First-principles data

Compound	Case	Method	Remark	¹⁷⁷Hf principal hyperfine coupling constant (smallest in magnitude) [MHz]	¹⁷⁷Hf HFC principal value A_ii (second largest in magnitude) [MHz]	Principal component of A(¹⁷⁷Hf) with the largest absolute value [MHz]
ferroelectric orthorhombic hafnia	Y dopant on a Hf site paired with a H interstitial defect (Y_Hf–Hᵢ), charge +1, spin 1/2, about C1 symmetry, nucleus: Hf with 7 O at 2.09 to 2.25 Å, 2.1 Å from the atom with the most spin	HSE06	the electron may be partly the host's own; the isotropic part lacks core polarization	-17.6	-17.9	-19.7